ScTi3Bi2P2 in P3m1; PET-MAD-S 1.6 (machine-learned potential); lowest zone-center optical phonon frequency (negative if imaginary) 67.23 cm^-1
Nb2C (niobium hemicarbide) in P-3m1; rev-vdW-DF2; lowest zone-center optical phonon frequency (negative if imaginary) 153.1 cm^-1
SiH8 in I-4m2; HSE06+D3; lowest zone-center optical phonon frequency (negative if imaginary) 74.02 cm^-1
Mg5HgS4Se2 in P3m1; SevenNet-0 (machine-learned potential); lowest zone-center optical phonon frequency (negative if imaginary) 23.42 cm^-1
BaZrIrAl in F-43m; LDA; lowest zone-center optical phonon frequency (negative if imaginary) 100.5 cm^-1
Ag2ZnSnSe3Te in Cm; MACE-MPA-0+D3(BJ) (machine-learned potential); lowest zone-center optical phonon frequency (negative if imaginary) 30.20 cm^-1
Y3Sc2GaN6 in Pmm2; MACE-MPA-0 (machine-learned potential); lowest zone-center optical phonon frequency (negative if imaginary) -209.5 cm^-1
C9H8INO2S in P-1, external pressure of 3 GPa; rVV10; lowest zone-center optical phonon frequency (negative if imaginary) 51.51 cm^-1
PdCoFe4 in P4/mmm; EAM (force field) (remark: doubtful: it relaxed to a cell whose proportions differ from the given one's by over 8%); lowest zone-center optical phonon frequency (negative if imaginary) 122.2 cm^-1
Y6In2N in Fm-3m; r2SCAN; lowest zone-center optical phonon frequency (negative if imaginary) 57.22 cm^-1
ScPb2NbO6 in Amm2; MACE-MPA-0 (machine-learned potential); lowest zone-center optical phonon frequency (negative if imaginary) 42.49 cm^-1
Fe9Al2Pt in P-3m1; MACE-MPA-0 (machine-learned potential); lowest zone-center optical phonon frequency (negative if imaginary) 77.29 cm^-1
Sc6Sn2S in P-3m1; SevenNet-0 (machine-learned potential); lowest zone-center optical phonon frequency (negative if imaginary) -46.62 cm^-1
RaPtCl6 in R-3m; PET-MAD-S 1.6 (machine-learned potential); lowest zone-center optical phonon frequency (negative if imaginary) -29.29 cm^-1
ScPt5Sb in P4/mmm; HSE06; lowest zone-center optical phonon frequency (negative if imaginary) 85.53 cm^-1
Cu2HfTe3 in Imm2; PBEsol; lowest zone-center optical phonon frequency (negative if imaginary) 19.97 cm^-1